GaZnSc (No. 194); r²SCAN; bare Drude plasma energy 4.36 eV; minimum unscreened ħω_p over polarizations 3.84 eV; energy of the lowest plasmon mode 14.18 eV; quasi-static Q_LSPR (−ε_1/ε_2) at 633 nm 0.02; total solar absorptance of an opaque surface 45 %; luminous transmittance of a 10 nm thick film 33 %
Sr₄As₃ (No. 220); r2SCAN+rVV10; CIE L* 53; a* coordinate in CIELAB color space 0.00; CIE 1976 b* coordinate -20; chroma in the CIE L*a*b* colour space 20